According to r2SCAN, an unsupported (110) film with a thickness of 1.82 nm, made of nickel monoaluminide in Pm-3m, #221 (9 atomic layers, with 8.6 O atoms/nm² adsorbed in an ordered layer on the top face, 300 K, current along [001]) (remark: not checked against measurements) has a ballistic conductance normalised to width of 19.9 G₀/nm, a ballistic conductance per unit area of 0.847 ×10¹⁵ S/m², a ballistic G/A as a fraction of the bulk value of 0.858, an electrical conductivity normalized to the bulk value for the same constant relaxation time of 0.636 and a ballistic conductance relative to the clean film along the same crystal direction of 0.868.

According to r2SCAN, cubic In2O3 (space group Ia-3) in which La replaces 3.12% of the In atoms (9.5×10²⁰ cm⁻³) (periodic array of neutral dopants, site beside 6 O, at the undoped r2SCAN lattice, site symmetry 2, no spin-orbit coupling) (remark: the same calculation in HSE06 missed its lab check; another form is close in energy, and other methods may prefer it) has a calculated change in Eg with doping (host-like valence edge to host-like conduction edge) of 0.138 eV.

According to RPBE, S on the W site at the (114)[1-10] symmetric tilt grain boundary in C11b WSi2 (one solute atom per 0.82 nm²) (remark: not checked against measurements; the solute relaxes over 1 Å off that site) has a solute binding energy at the most stable site relative to a substitutional site in bulk WSi2, negative if bound of -2.00 eV.

At the r2SCAN level, a hole-induced peroxide defect (self-trapped holes, net charge +2) in amorphous In-Ga-Zn oxide of atomic ratio In:Ga:Zn = 1:3:6 (remark: a learned potential made the glass; not checked against measurements, and a related check on crystals missed) shows a SD of ε(+2/0) over sites at the valence band top of 0.21 eV and a standard deviation of the (+2/0) charge transition level above the VBM, across sites at the top of the valence band of 0.25 eV.

At the transition-state theory with Eckart tunneling on ωB97M-V//ωB97X-D3(BJ) level, the gas-phase addition RuO4 + CH3OH → RuO2(OHCH2O)(OH) (remark: not checked against measurements; spin-contaminated; may be far slower at low pressure) shows a common logarithm of the high-pressure limiting rate coefficient in cm³ molecule⁻¹ s⁻¹ at 100 °C of -22.6, a common logarithm of the high-pressure limiting rate coefficient in cm³ molecule⁻¹ s⁻¹ at 200 °C of -20.6, a common logarithm of the high-pressure limiting rate coefficient in cm³ molecule⁻¹ s⁻¹ at 300 °C of -19.2 and a common logarithm of the high-pressure limiting rate coefficient in cm³ molecule⁻¹ s⁻¹ at 400 °C of -18.2.

At the B2GP-PLYP-D3(BJ)//ωB97X-D3(BJ) level, the gas-phase dissociative electron attachment e⁻ + MoMe(CO) → Mo(CO)⁻ + CH3 (remark: not checked against measurements; a ground state's spin is unsure) shows a thermochemical onset at 0 K of 1.88 eV.

According to r2SCAN+rVV10, the band of the N-H stretch of hydrogen-bonded NH bonded to two Si (one mode per cell) at the reacting site after the step N-H* + SiH3(NiPr2) → N-SiH3* + HNiPr2 on (0001)-oriented β-Si3N4 with 6.0 NH2 and 6.0 NH surface species per nm² (1.5 nm² cell) (remark: such values missed their lab check in r2SCAN+rVV10; the product may have lower forms) has an ω_harm of 3401 cm-1 and a harmonic frequency ω of the deuterated analog (D for H) of 2486 cm-1.

According to PBEsol on HSE06 geometries, a fluorine substitutional on oxygen neighboring a missing aluminum atom in alpha-aluminum oxide in R-3c, #167 (charge 0, spin 1, about C1 symmetry, nucleus: Al with 6 O at 1.82 to 1.98 Å, 1.93 Å from the atom with the most spin) has a ²⁷Al quadrupolar coupling constant of 3.28 MHz and a spin density integrated over the atom's Voronoi cell of -0.003 electrons.

At the transition-state theory on HSE06-D3(BJ)//r2SCAN+rVV10 level, the reaction SiMe3(NEt2) → SiMe3* + NEt2* (SiMe3(NEt2) = (diethylamino)trimethylsilane) on amorphous HfO2 with 6.7 OH per nm² (1.19 nm² cell, gas at 10 Pa) (remark: r2SCAN+rVV10 missed its lab check on sticking probabilities; one patch of a glass that a learned potential made; with estimated vibrations) shows a log k (base 10, k in s⁻¹) for the surface reaction from the adsorbed state at 250 °C of -5.2.

At the r2SCAN+rVV10 level, zinc- and tantalum-doped TiO2 anatase (2 Zn and 4 Ta in place of titanium in 12 formula units) (lowest arrangement found, stress-free, space group P-1) (remark: not checked against measurements) shows a maximum displacement d_max of O from its ideal site of 0.17 Å.

According to r2SCAN+rVV10, a gain peak (mostly the O-H stretch of weakly hydrogen-bonded OH bonded to Si) in the infrared difference spectrum (after less before, reacting groups only, field normal to the surface, 20 cm-1 line width) of the step O-H* + SiHCl3 → O-SiHCl2* + HCl on amorphous SiO2 slab bearing 4.1 OH per square nanometer of surface (1.5 nm² cell) (remark: not checked against measurements; one small patch, and a learned potential made the glass; the product may have lower forms) has an IR intensity increase ΔI per cell, as one line of the same peak height of 16 km/mol.

At the harmonic transition-state theory on RPBE//rev-vdW-DF2 level, scission of SiHI* into SiH* and I* on the (100) face of the δ phase of Ni2Si terminated by Ni (axes b < a < c) shows a log₁₀ of the forward rate constant kf (s⁻¹) at 200 °C of 8.2, a log₁₀ of the forward rate constant kf (s⁻¹) at 300 °C of 8.9, a log₁₀ of the forward rate constant kf (s⁻¹) at 400 °C of 9.4 and a 300 °C reverse rate constant per site at unit coverages, log10(k/s⁻¹) of 5.4.